Within HSE, Ca5NbO6 (space group C2/m) (+1.2% uniaxial strain along [100]) is found to have a calculated band gap of 0.00 eV.